Simulation summary

r2SCAN+rVV10 predicts that Ba3Fe2InO9 [P-3m1] has a density of states within about 0.4 eV of the Fermi level of 0.142 states/eV per atom, a spin polarisation near the Fermi level of 60.18 % and a largest spin moment on one atom of 3.010 μB. HSE12s+SOC gives a slab cut parallel to the (100) plane of SrScP (about 10 Å thick (on the ordered crystal's own axes), with Sn for the outermost Sc) a density of states within about 0.2 eV of the Fermi level of 0.638 states/eV per atom. r2SCAN+SOC predicts that CaHfPd6 [P4/mmm] has a density of states within about 0.4 eV of the Fermi level of 0.527 states/eV per atom. r2SCAN+rVV10 predicts that the (100) surface of BaCaZnP2 [Cmc21] (6.3 Å film) has a theoretical band gap of 0.9 eV. DFT (PBEsol) predicts that the (100) surface of MnNi2Zn [I4/mmm] (3.7 Å film) has a net moment of 1.2 μB per atom. DFT (PBEsol) gives Fe13Si3 [Pm-3m] a lattice constant a of 5.542 Å. mBEEF gives PdNi3 [P4/mmm] a density of states within about 0.2 eV of the Fermi level of 1.197 states/eV per atom, a mean Fermi velocity of 2.972 10⁵ m/s, a spin polarisation near the Fermi level of -72.67 % and a largest spin moment on one atom of 0.819 μB. DFT (PBEsol) predicts that O-site Si (1-fold site) in tetragonal PbTiO3 [P4mm] (1 in 18) has a net spin moment of the cell of 2 μB and a largest spin moment on one atom of 0.482 μB. HSE06 hybrid DFT predicts that Ta-site Nb in TaNi3 [P63/mmc] (1 in 6) has a substitution energy of 0.3 eV. mBEEF predicts that TiAgCuAl9 [P4mm] has a density of states within about 0.4 eV of the Fermi level of 0.411 states/eV per atom. r2SCAN meta-GGA gives the (110) surface plane of RhPtNiAl3 [P4mm] (8.3 Å film) a mean distance to the nearest neighbour of 2.494 Å, a distance between the film's outermost nuclei of 6.494 Å and a shortest distance between two atoms of 2.367 Å. HSE06 hybrid DFT gives a neutral S-site vacancy (site 1 of 2) in Sc4S3 [Cmmm] (28-atom cell) a density of states within about 0.4 eV of the Fermi level of 0.470 states/eV per atom. PET-OMat-S (machine-learned potential) predicts that the (10-10) surface of YZrP2 [R-3m] (5.5 Å film) has a surface energy of 1.7 J/m². HSE06 hybrid DFT predicts that CaScCu2Ga2 [P-3m1] has a density of states within about 0.4 eV of the Fermi level of 0.363 states/eV per atom. DD-RSH-CAM predicts that a neutral Pt-site vacancy in Fr2PtH4 [I4/mmm] (28-atom cell) has a theoretical gap between filled and empty levels of 2.911 eV. SevenNet-l3i5 (machine-learned potential) predicts that the (010) surface plane of Pd3Ni2 [C2/c] (13.1 Å film) has a surface energy of 1.8 J/m².